Simulation summary

unmodified (001) face of monoclinic-phase HfO2, etch step CH3Cl(g) → CH3 (on 1 O) + Cl (on 2 Hf) (CH3Cl breaking its C-Cl bond), periodic surface cell, 1.06 nm² in area by transition-state theory on RPBE//r²SCAN+rVV10 (remark: not checked against measurements; the surface is metastable, as it has a lower form) → log10 of the rate per empty site in s⁻¹ for gas-phase reactant at 1 Torr crossing the barrier at 250 °C -14.8, log10 of the rate per empty site in s⁻¹ for gas-phase reactant at 1 Torr crossing the barrier at 600 °C -7.9
Si, complex of H at an interstitial site and Au at a substitutional site, charge 0, spin 1, about Cs symmetry, nucleus: Au with 1 H at 1.71 Å and 4 Si at 2.36 to 2.55 Å, part of the defect and with the most spin by HSE06 (remark: transition-metal guests' couplings missed their lab check; the ground state is unsure; the orbital term is left out, and may be large) → ¹⁹⁷Au isotropic hyperfine coupling constant -32.1 MHz, ¹⁹⁷Au anisotropic hyperfine coupling b (A_∥ = a + 2b) -9.04 MHz
InMe3 adsorbed on bare GaAs(110), coverage 0.74 per nm², intact by HSE06-D3//r²SCAN+rVV10 (remark: the same calculation in r2SCAN+rVV10 missed its lab check; partly dissociated, with a bond stretched by over 18%; at best metastable, as a reacted form is lower in r2SCAN+rVV10) → adsorption energy E_ads (negative = exothermic) -1.66 eV
pristine Ru(0001), gain peak (mostly the C-H stretch of CH3 bonded to N; the 2nd highest in wavenumber of 4 such) in the infrared difference spectrum (after less before, reacting groups only, field normal to the surface, 20 cm-1 line width) of the step Hf(NMe2)4 → Hf(NMe2)3* + NMe2*, computational cell 1.0 nm² in area by r²SCAN+rVV10 (remark: such values missed their lab check in r2SCAN+rVV10; the product may have lower forms) → band position (harmonic approximation) 2958 cm^-1
F atom transfer from adsorbed SiH3F to the Si-terminated (112) surface of tetragonal MoSi2, leaving SiH3* by optB88-vdW//rev-vdW-DF2 (remark: not checked against measurements) → energy of reaction with all species adsorbed separately -1.12 eV
InGaZnO4 (amorphous, quench rate = 270 K/ps), O vacancy (charge +1; the missing O was bonded to 1 In and 2 Zn; nearest metals Zn at 1.7 Å, In at 1.9 Å, Zn at 2.3 Å, In at 3.3 Å and Zn at 3.3 Å) by HSE06 (remark: not checked against measurements; a learned potential made the glass; it may ionize in a larger cell) → relative energy E_rel (zero at the mean of the two neighboring charge states, positive for a never-stable form) 0.35 eV
hydroxylated (111)-oriented slab of bixbyite In2O3 with 3.4 bridged OH groups per nm², O atom (in ClMoO2; bonded to Mo, and to In of the surface; one of 2 alike) of the adsorbed product of the step O-H* + MoO2Cl2 → O-MoO2Cl* + HCl, surface coverage 0.56 nm⁻² by r²SCAN ΔSCF on r²SCAN+rVV10 geometries (remark: not checked against measurements; the product may have lower forms; less sure, as electrons probably drifted into a level that the hole pulls down) → chemical shift ΔE_b of the oxygen 1s binding energy relative to oxygen bonded to molybdenum in MoO2Cl2 vapour -2.51 eV, final-state component ΔE_final of the O 1s shift from O bonded to Mo in MoO2Cl2 gas -1.36 eV
Ta (space group Im-3m), random distribution of Si on the Ta sublattice, N_defects/N_sites = 6.0/100 by PBEsol → g(E_F), electronic density of states per atom at the Fermi level 1.1 states/(eV atom)